When LiSr2AsO (P4/mmm) is calculated with SG4, the incompressibility is 56 GPa.
We ran PBEsol on Ca3Ag2Al (P4/mmm) and found that its incompressibility is 42 GPa.
We ran PET-OMAD-S (machine-learned potential) on BeHgZnSe3 (Imm2) and found that its incompressibility is 62 GPa.
We ran PBEsol on TiMoNi (I4mm) and found that its incompressibility is 205 GPa.
When Sc3NiAl5 (P-62m) is calculated with SevenNet-0 (machine-learned potential), the incompressibility is 92 GPa.
When Mg6Ti2NbPb3 (C2/m) is calculated with PBEsol, the incompressibility is 71 GPa.
We ran PBEsol on SrPtO3 (Cmcm) and found that its incompressibility is 160 GPa.
We ran PBEsol on Cd2Hg2ZnS5 (R3m) and found that its incompressibility is 63 GPa.
We ran PBEsol on ZrTiVN3 (P312) and found that its incompressibility is 267 GPa.
We ran PBEsol on LaHf2Ga2 (I4/mmm) and found that its incompressibility is 88 GPa.
When LuScSe2BrCl (Pmm2) is calculated with SevenNet-l3i5+D3(BJ) (machine-learned potential), the incompressibility is 30 GPa.
We ran PBEsol on SrCaMg4P2As2 (Cm) and found that its incompressibility is 55 GPa.